Within r²SCAN+U, CoF2 (P42/mnm) is found to have a spacing between the uppermost valence band and the next one of like spin of 0.02 eV.
Within r²SCAN+U, SrFe2(SeO3)4 (P2/m) is found to have a spacing between the uppermost valence band and the next one of like spin of 0.00 eV.
Within r²SCAN, Li2NiP2S6 (No. 149) is found to have a spacing between the uppermost valence band and the next one of like spin of 0.25 eV.
Within r²SCAN+U, cubic double perovskite Sr2CrTaO6 is found to have a spacing between the uppermost valence band and the next one of like spin of 0.30 eV.
BaGdFe2O5 (No. 51) was studied in r²SCAN+U, where its spacing between the uppermost valence band and the next one of like spin equals 0.00 eV.
Within r²SCAN, K3MnSc2S6 (No. 12) is found to have a spacing between the uppermost valence band and the next one of like spin of 0.25 eV.
TlPdUSe3 (No. 63) was studied in r²SCAN+rVV10, where its spacing between the uppermost valence band and the next one of like spin equals 0.00 eV.
MgV6O5F19 (No. 1) was studied in r²SCAN+U+rVV10, where its spacing between the uppermost valence band and the next one of like spin equals 0.70 eV.
Eu3P6O6N8 (P-3) was studied in r²SCAN, where its spacing between the uppermost valence band and the next one of like spin equals 0.04 eV.
MnCr2TaO8 (Cmmm) was studied in r²SCAN+U, where its spacing between the uppermost valence band and the next one of like spin equals 0.20 eV.
Within r²SCAN+rVV10, Eu(NH3)2Cl2 (No. 12) is found to have a spacing between the uppermost valence band and the next one of like spin of 0.03 eV.
Within r²SCAN+U, ZnMnF5 (No. 15) is found to have a spacing between the uppermost valence band and the next one of like spin of 0.00 eV.
Within r²SCAN+U, Cs6Cr2O7 (No. 14) is found to have a spacing between the uppermost valence band and the next one of like spin of 0.00 eV.
Ag2Cu2TeO6 (No. 12) was studied in r²SCAN, where its spacing between the uppermost valence band and the next one of like spin equals 0.21 eV.
Eu3(SeO3)2Cl2 (No. 5) was studied in r²SCAN, where its spacing between the uppermost valence band and the next one of like spin equals 0.00 eV.
Within r²SCAN, Rb4IrO4 (I4/m) is found to have a spacing between the uppermost valence band and the next one of like spin of 0.59 eV.